DFT results

formula; symmetry; case; theory; remark; result
Cs₂TlMnCl₆; No. 225; (110) surface, 14.9 Å thick film; r2SCAN+rVV10; doubtful: it includes the strain energy of another functional's geometry; surface energy γ 0.27 J/m^2
YZrCo2; P4/mmm; -; PET-OMat-S (machine-learned potential); -; "G_H 45.34 GPa; VRH Young's modulus 118.9 GPa; C11 183.1 GPa; C12 63.48 GPa; C13 65.91 GPa; C33 188.8 GPa"
SrBiSe2F; -; Ti substituting for Bi in a sheet, 1 in 4; r2SCAN meta-GGA; doubtful: the cells may differ in a second way, such as a distortion that only some of them made, so their differences needn't come from the stated change; "cell length a 4.167 Å; vertical distance between the top and bottom atoms 11.53 Å; relative variation of the area per atom 1.680 %"
Al2Se2Te; I41md; -; r2SCAN meta-GGA; -; heat of formation -0.88 eV/atom
CoPd₈; No. 139; Bᵢ⁰ defect, 27-atom host supercell; DFT (PBEsol); -; "average DOS within approximately ±0.4 eV of the Fermi level 1.271 states/eV per atom; max. atomic spin moment m_s 2.172 Bohr magnetons"
La4IrSe2S; P2/m; -; r2SCAN-L; -; average DOS within approximately ±0.4 eV of the Fermi level 0.684 states/eV per atom
K3YCl6; R-3; -; WC; doubtful; m_e* 3.42 mₑ
InAuNiSn; No. 12; (010) surface, 10.3 Å thick film; vdW-DF-cx; doubtful: it includes the strain energy of another functional's geometry; surface energy γ 1.27 J/m^2
IrS₂O₈; No. 12; F_O defect (site 1 of 3), 1 of 24 replaced; AK13; -; "total magnetic moment per cell 2 Bohr magnetons; max. atomic spin moment m_s 0.559 Bohr magnetons"
SrO₄Cl₂; No. 68; -; PBEsol+D3; doubtful; hole effective mass (harmonic mean over directions) 2.469 mₑ
SrCaNiZn; R3m; neutral Zn vacancy, 28-atom cell, from the pure elements; vdW-DF2; doubtful: it includes the strain energy of another functional's geometry; E_f 1.02 eV
ScAuIn₅; No. 123; Hg_In defect (11-fold site), 1 of 20 replaced; r2SCAN+rVV10; -; average DOS within approximately ±0.4 eV of the Fermi level 0.401 states/eV per atom